Computed values

formula	method	remark	energy barrier for P interstitial or interstitialcy migration along [001] [eV]	energy barrier for P interstitial or interstitialcy migration along [1-30] [eV]
P diffusion within the Σ5 symmetric tilt grain boundary with (310) boundary plane and [001] tilt axis in fcc Ir	RPBE	the same calculation in r2SCAN missed its lab check	1.49	1.52